Calculated properties

Task: estimate the r2SCAN result for a C$_\text{i}$ center in GeNi$_{2}$Si [P2$_{1}$/m].
Answer: ΔV on adding one C atom 10.6 Å^3 and change in total cell magnetisation on addition of one carbon atom 0.00 Bohr magnetons

Task: estimate the r2SCAN result for a C$_\text{i}$ center in cobalt triphosphide skutterudite.
Answer: ΔV on adding one C atom 7.1 Å^3 and change in total cell magnetisation on addition of one carbon atom 0.00 Bohr magnetons

Task: estimate the r2SCAN result for interstitial C in α-Si3N4 [P31c].
Answer: ΔV on adding one C atom 16.2 Å^3 and change in total cell magnetisation on addition of one carbon atom 0.00 Bohr magnetons

Q: What does r2SCAN give for a C$_\text{i}$ center in MgOSc$_{2}$ [R$\bar{3}$m] (remark: with one O atom pushed out of its site)?
A: The ΔV on adding one C atom is 12.8 Å^3.

Task: estimate the r2SCAN result for a C$_\text{i}$ center in InMg$_{2}$N$_{4}$Sb [Pmn2$_{1}$].
Answer: ΔV on adding one C atom 15.5 Å^3 and change in total cell magnetisation on addition of one carbon atom 0.00 Bohr magnetons

Q: What does r²SCAN+rVV10 give for a C$_\text{i}$ center in As$_{8}$Pr$_{3}$Th$_{5}$ [R$\bar{3}$m] (remark: 4f moments left out)?
A: The ΔV on adding one C atom is 10.6 Å^3 and the change in total cell magnetisation on addition of one carbon atom is 0.00 Bohr magnetons.

Task: estimate the r2SCAN result for interstitial C in Fe7Ni3 [C2/m].
Answer: ΔV on adding one C atom 6.5 Å^3 and change in total cell magnetisation on addition of one carbon atom -2.38 Bohr magnetons

Task: estimate the r²SCAN+rVV10 result for a C$_\text{i}$ center in AgSb$_{3}$Sn$_{2}$ [Cc].
Answer: ΔV on adding one C atom -1.3 Å^3 and change in total cell magnetisation on addition of one carbon atom 0.00 Bohr magnetons

Task: estimate the r2SCAN result for interstitial C in Hf2BBi [P63/mmc].
Answer: ΔV on adding one C atom 11.8 Å^3 and change in total cell magnetisation on addition of one carbon atom 0.00 Bohr magnetons

Q: What does r2SCAN give for a C$_\text{i}$ center in C$_{4}$O$_{3}$Zr$_{8}$ [C2/m] (remark: with one O atom pushed out of its site)?
A: The ΔV on adding one C atom is 2.5 Å^3.

Q: What does r2SCAN give for a C$_\text{i}$ center in cobalt carbodiimide [P6$_{3}$/mmc]?
A: The ΔV on adding one C atom is 9.2 Å^3 and the change in total cell magnetisation on addition of one carbon atom is 0.00 Bohr magnetons.

Q: What does r²SCAN+rVV10 give for interstitial C in In4As3P [Pmm2]?
A: The ΔV on adding one C atom is 17.8 Å^3 and the change in total cell magnetisation on addition of one carbon atom is 1.96 Bohr magnetons.